{"formula": "cobalt atom replacing molybdenum next to a missing sulfur atom in a free-standing 2H-MoS₂ monolayer", "xc": "hybrid DFT (HSE06)", "remark": "such sites, shapes and spins missed their lab check", "d_NN(Co–S), q = +1 [angstrom]": 2.20, "Bader charge on Co (q = +1) [e]": 0.56, "net spin polarization N_↑ − N_↓ in the 0 charge state [μB]": 1, "d_NN(Co–S), q = 0 [angstrom]": 2.20, "Bader charge on Co (q = 0) [e]": 0.59, "net spin polarization N_↑ − N_↓ in the -1 charge state [μB]": 0.0}
{"formula": "zinc blende CdS", "sg": "F4̄3m, no. 216", "case": "cobalt interstitial defect", "xc": "DD-RSH-CAM", "remark": "this charge state isn't settled", "minimum Co–S interatomic distance in charge state +2 [angstrom]": 2.41}